Formula & Symmetry & Method & Result \\
\hline
CaGa5Si3 & P21/m, No. 11 & r2SCAN meta-GGA & ΔE_f -0.20 eV/atom \\
MnZr3N5 & P4/m, No. 83 & r2SCAN meta-GGA & ΔE_f -1.47 eV/atom \\
(301) LiHgBi surface & Pnma, No. 62 & r2SCAN+D4 & work function φ 3.72 eV \\
SrAuP & P63/mmc, No. 194 & r2SCAN meta-GGA & net spin moment 0.00 μB per atom \\